Compound	Space group	Functional	Remark	Energy relative to the composition-weighted average of GaAl₅N₃P₃ and InAl₅N₃P₃ in their Cm forms [meV/atom]
triclinic Al₁₀GaInN₆P₆	P1, no. 1	PBE0	doubtful: it includes the strain energy of another functional's geometry	2.702